w-Al0.67Sc0.33N(0001) capacitor (Al(111) electrodes, shorted, V = 0), 8 cation planes thick, ordered alloy with zigzag chains of the rarer cation, fcc Al strained to fit the film, abrupt single-domain model, with 2/3 N added for each outermost cation at its top interface, polarized away from the top interface
functional: r2SCAN+rVV10
remark: not checked against measurements; an electrode reconstructed; an electrode reconstructed in the reference capacitor; includes any change in the interface's reconstruction
energy relative to the stoichiometric interface (N2 reference at 0 K, uncorrected): -2.73 eV per N added

rocksalt MgO, Bi on the Mg site
functional: DD-RSH-CAM
d_min(Bi–O), q = 0: 2.31 angstrom
displacement of Bi from the lattice site in charge state 0: 0.01 angstrom
d_min(Bi–O), q = -1: 2.39 angstrom
displacement of Bi from the lattice site in charge state -1: 0.01 angstrom

(111) surface of silicon with one F atop every top-layer Si atom, etch step (*Si)3SiF + H(g) → (*Si)2SiHF + *Si• (H• breaking the Si-Si back bond), surface unit cell of 1.15 nm²
functional: HSE06-D3(BJ)//r2SCAN+rVV10
remark: this method missed its lab check on barriers; its electronic state is in doubt; semilocal DFT tends to lower or remove radicals' barriers; the saddle may be that of another motion
reverse activation energy: 0.85 eV

ZnO (P63mc) with F on 2.78% of the O sites (1.2×10²¹ cm⁻³), periodic array of neutral dopants, at the undoped r2SCAN lattice, no spin-orbit coupling
functional: r2SCAN
remark: the same calculation in HSE06 missed its lab check
theoretical doping-induced change in the separation of the host-like conduction and valence band edges: -0.061 eV

polar orthorhombic (Pca21) ZrO2 with Ce on 6.25% of the cation sites, (111) film at -3% biaxial strain, one quasi-random Zr30Ce2O64 cell
functional: PBEsol
remark: not checked against measurements
ε_r^S (static, mean): 27.5
through-thickness static dielectric constant at fixed strain: 28.9
ε_∞ (mean): 5.68
static dielectric constant along the long a axis at fixed strain: 22.3
ε_22^S (static): 27.8
static dielectric constant along the polar c axis at fixed strain: 32.4

Cu (Fm-3m), stretched along [100] with all other stress components relaxed to a constant 2 GPa hydrostatic tension, stress and strain in excess of their hydrostatic values
functional: r2SCAN
remark: past the first instability in r2SCAN
lateral strain normal to both the tensile axis and [010] at 25.6% elongation: -5.5 %
lateral strain normal to both the tensile axis and [010] at 26.2% elongation: -5.6 %
lateral strain normal to both the tensile axis and [010] at 27.5% elongation: -5.6 %
lateral strain normal to both the tensile axis and [010] at 30% elongation: -5.8 %
lateral strain normal to both the tensile axis and [010] at 32.5% elongation: -6.0 %
lateral strain normal to both the tensile axis and [010] at 35% elongation: -6.1 %

amorphous InGaZnO4 of low density (5.24 g/cm³), O atom (bonded to 3 In; to 4 In without the defect; 2.93 Å from the defect) at an O vacancy holding one H (charge +1; as H on metal; the missing O was bonded to 2 In and 1 Ga; nearest metals Ga at 1.8 Å, In at 2.3 Å, In at 2.4 Å, Ga at 3.3 Å and In at 3.4 Å)
functional: HSE06 on r2SCAN geometries
remark: such values missed their lab check; a learned potential made the glass
C_Q(¹⁷O): 4.26 MHz

alpha-Al2O3 (R-3c), Ga on Al's site next to interstitial O, charge 0, atom: O with 1 O at 1.46 Å and 2 Al at 1.84 to 1.91 Å, part of the defect
functional: r2SCAN
ground-state Bader charge of O: -0.89 e
Bader charge difference Δq of O (defective minus pristine crystal): 0.79 e

free-standing (010) slab of antipolar orthorhombic (Pbca) HfO2 with 6 cation layers, hkl in the 10.0 × 5.2 × 5.0 Å cell setting, 2 H2O/50 Å² adsorbed on each face
functional: r2SCAN+rVV10
remark: not checked against measurements
effective coordination number in cation layer 1 from the surface, averaged over both faces: 6.2
effective coordination number in cation layer 2 from the surface, averaged over both faces: 6.8
effective coordination number in cation layer 3 from the surface, averaged over both faces: 6.9

monoclinic ZrO2 (P21/c), La on the Zr site, charge +1, spin 1, about C1 symmetry, nucleus: Zr with 7 O at 2.03 to 2.33 Å, 3.96 Å from the atom with the most spin
functional: HSE06
remark: a lower, rearranged state exists
quadrupolar coupling constant of ⁹¹Zr: 26.1 MHz
electric field gradient asymmetry parameter: 0.78
∫(ρ↑ − ρ↓) dV over the atom's Voronoi cell: 0.005 electrons
N_s↑ − N_s↓ in the atom's PAW sphere: 0.001 electrons
l = 1 component of the spin population in the atom's PAW sphere: 0.002 electrons
d-orbital spin population in the atom's PAW sphere: 0.001 electrons

Cu2O(100) with 5.6 bridging OH per 100 Å² (model for the native oxide on copper), reaction Ru(tmm)(CO)3 → Ru(tmm)(CO)2* + CO (Ru(tmm)(CO)3 = tricarbonyl(trimethylenemethane)ruthenium) at a full inhibitor layer of bis(dimethylamino)dimethylsilane (bound by SiMe2(NMe2)2 + H* → SiC4H12N* + C2H7N; 1.4 per nm²), 10 Pa gas pressure, 1.43 nm² cell
functional: transition-state theory on r2SCAN+rVV10
remark: not checked against measurements; with estimated vibrations
log10 of the net rate per site in s⁻¹ at 150 °C, ignoring competing reactions: -13.0
log10 of the net rate per site in s⁻¹ at 250 °C, ignoring competing reactions: -10.8
log10 of the net rate per site in s⁻¹ at 350 °C, ignoring competing reactions: -9.2

CH3N(CH2)CH3 on the (111) surface of iridium
functional: rev-vdW-DF2
net Bader charge of the adsorbate: 0.05 e
work function change upon adsorption at one adsorbate per 1.03 nm²: -1.23 eV
wavenumber of the stiffest harmonic adsorbate mode: 3030 cm^-1

h-BN, P on the B site
functional: DD-RSH-CAM
PL FWHM (300 K, electron capture, initial charge +1): 0.82 eV

amorphous oxide of Ga and Zn in the atomic ratio 1:1, O atom (bonded to 2 Ga and 2 Zn; to 2 Ga and 1 Zn without the defect; 3.12 Å from the defect) at an O vacancy (charge 0; the missing O was bonded to 2 Ga and 1 Zn; nearest metals Zn at 1.6 Å, Ga at 1.6 Å, Ga at 2.7 Å, Zn at 3.7 Å and Ga at 3.7 Å)
functional: LAK on r2SCAN geometries
remark: such values missed their lab check; a learned potential made the glass
C_Q(¹⁷O): 5.07 MHz

ring-opening reaction of cyclo[CCHCHCHCH]* to adsorbed CHCHCHCHC over Ru(10-15)
functional: rev-vdW-DF2
C–C distance at the transition state (breaking bond): 2.01 angstrom
ν_imag of the transition state (magnitude, slab frozen): 364 cm^-1
net QTAIM charge on the adsorbate in the transition state: -0.83 e
ZPE correction to the forward barrier: -0.05 eV

Sc3RhC4 (scandium rhodium carbide) (Immm), r2SCAN-relaxed structure, a < b < c
functional: r2SCAN + SOC + Boltzmann transport with a constant relaxation time
remark: the same calculation in r2SCAN missed its lab check on Hall coefficients for a constant mean free path; the lattice has imaginary phonons at 295 K in one or more functionals; a component's sign depends on the scattering that is assumed; so anisotropic that a polycrystal's value can lie far from the mean
normal Hall coefficient at 295 K (low field along a, negative for n-type conduction): 0.419 ×10⁻¹⁰ m³/C
low-field ordinary Hall constant at 295 K for a field applied along the b direction (positive if hole-like): 5.04 ×10⁻¹⁰ m³/C
ordinary weak-field Hall coefficient at 295 K with the field along the c axis (negative for electron-like carriers): 3.26 ×10⁻¹⁰ m³/C
ordinary Hall coefficient R_0 in the weak-field limit at 295 K, averaged over directions (negative for electron-like carriers): 2.91 ×10⁻¹⁰ m³/C